According to RPBE//rev-vdW-DF2, an adlayer of atomic P on Al/Cu-terminated θ-CuAl2(101) (1.41 nm² cell) (remark: not checked against measurements; the surface itself rearranges; at best metastable in rev-vdW-DF2; may be far too high, as forms that rebuild the surface were set aside) has a mean formation energy per adsorbate (14.9 per nm², against PH3(g) and H2(g)) of -0.01 eV.